Calculated properties

trigonal NaLiCuF6 (space group P-31m) by GGA-PBEsol -> formation energy -1.72 eV per atom
monoclinic Zr2TiNbSi4 (space group Pm) by LAK (remark: doubtful: it includes the strain energy of another functional's geometry) -> formation energy -0.75 eV per atom
triclinic Bi6Se4S2Te3 (space group P-1) by TM (remark: doubtful: it includes the strain energy of another functional's geometry) -> energy relative to the Cm order 0.323 meV/atom
tetragonal MnFe2Al (space group P4/mmm) by optB86b-vdW+SOC -> density of states within about 0.2 eV of the Fermi level 0.877 states/eV per atom, largest spin moment on one atom 2.106 μB, largest orbital moment on one atom, in size 0.054 μB